## single Cu adatom on a freestanding 1T-SnS₂ monolayer
dielectric-dependent range-separated hybrid r2SCAN results
remark: depends on the cell's size; such values missed their lab check
(0/−1) charge transition level above the VBM: 3.03 eV
(0/−1) charge transition level below the CBM: 0.56 eV
ε(0/-1) vs. vacuum: -5.00 eV

## gas-phase dissociation MoOCl(NMe2) → MoCl(NMe2) + O
r2SCAN-D4//ωB97X-D3(BJ) results
remark: not checked against measurements; a ground state's spin is unsure
bond dissociation energy (BDE) at 0 K: 6.64 eV